First-principles data

Crystal & Symmetry & System & Functional & Remark & Result \\
\hline
CsO12Se2V3 (10-10) & P6_3, no. 173 & terminated by 2 O over O, from the bulk band edges & r2SCAN & - & electron affinity 4.60 eV \\
N2O3Ti3 & Cm, no. 8 & vacant N site (Va_N), site 2a at 0.82 0 0.06 & r²SCAN with HSE06 band edges & further charges may be stable & (3+/2+) charge transition level above the VBM 2.86 eV; (3+/2+) charge transition level below the CBM 0.12 eV \\
Sc0.625Y0.375VO4 & I4_1/amd, no. 141 & random solid solution & r2SCAN & - & ΔH_mix 9.2 meV/atom; interaction parameter Ω 0.235 eV per shared site; density 3.96 g/cm^3; volume expansion relative to Vegard's rule 0.1 % \\
zinc-blende InP & F-43m & Si on In's site next to interstitial H & r2SCAN & - & binding energy for (Si_In–H_i)^{2+} formed from Si_In^{1+} + H_i^{1+} (positive if bound) -0.17 eV; binding energy for (Si_In–H_i)^{0} formed from Si_In^{1+} + H_i^{1-} (positive if bound) 0.92 eV \\